Simulation summary

Task: estimate the ωB97X-D3(BJ) result for the gas-phase reaction SiCl(CH3)3 + SiH3OSiOSiH3 → Si(CH3)3(SiCl(OSiH3)2) (second reactant: a molecular model of a twofold Si, which is a silylene; surface modeled: silica).
Answer: Hirshfeld charge on the less positive Si at the reaction site in the product 0.30 e and Hirshfeld charge on the more positive Si at the reaction site in the product 0.40 e

Task: estimate the ωB97X-D3(BJ) result for the gas-phase reaction SiCl3(CH2CH2CH3) + cyclo[OSiH2OSiH2OSiH2OSiH2] → SiCl2(CH2CH2CH3)(OSiH2OSiH2OSiH2OSiH2Cl) (second reactant: a molecular model of a siloxane ring of four Si; surface modeled: silica).
Answer: Hirshfeld charge on the less positive Si at the reaction site in the product 0.41 e and Hirshfeld charge on the more positive Si at the reaction site in the product 0.43 e